Calculated properties

r2SCAN molecular dynamics run on H-terminated Si(110) (one H per surface Si) after addition of 2.4 HCl per nm², recoil ejection of Cl from the surface, 9.322 eV primary knock-on atom Cl, 1.01 Å deeper than the outermost atom, 1 Cl–Si bond to the slab, directed along the normal toward vacuum, 1.25 nm² cell, 0 K, one simulation finished: magnetic moment within the Cl's atomic spheres (at 7.6 fs) = 0.00 μB, magnetic moment within the Cl's atomic spheres (at 15.4 fs) = 0.00 μB, magnetic moment within the Cl's atomic spheres (at 22.2 fs) = 0.00 μB, magnetic moment within the Cl's atomic spheres (at 30.88 fs) = 0.00 μB, magnetic moment within the Cl's atomic spheres (at 40.28 fs) = 0.00 μB, magnetic moment within the Cl's atomic spheres (at 50.56 fs) = 0.00 μB
r2SCAN molecular dynamics run on hydroxylated α-Al2O3(0001), with 15.3 bridging OH per nm², then modified (added HCl: 0.7 per nm²), recoil ejection of Cl from the surface, kick along the outward normal to the Cl atom, which has no covalent bonds to the surface and is outermost, 1.37 nm² cell at 0 K, one trajectory after a recoil of 6.084 eV finished: magnetic moment within the Cl's atomic spheres (at 10.3 fs) = 0.00 μB, magnetic moment within the Cl's atomic spheres (at 19.3 fs) = 0.00 μB, magnetic moment within the Cl's atomic spheres (at 28.3 fs) = 0.00 μB, magnetic moment within the Cl's atomic spheres (at 38.8 fs) = 0.00 μB, magnetic moment within the Cl's atomic spheres (at 50.8 fs) = 0.00 μB